Calculated properties

DFT-r2SCAN run on InGaZnO4 (amorphous, low density, 5.53 g/cm³), Zn atom (bonded to 5 O; 3.80 Å from the defect) at an O vacancy (charge 0; the missing O was bonded to 2 In, 1 Ga and 1 Zn; nearest metals Zn at 1.5 Å, Ga at 1.6 Å, In at 2.3 Å, In at 2.6 Å and Zn at 3.8 Å) (remark: such values missed their lab check; a learned potential made the glass; the sign means little, as η is near 1) finished: zinc-67 quadrupolar coupling C_Q = -14.0 MHz, EFG tensor asymmetry = 0.94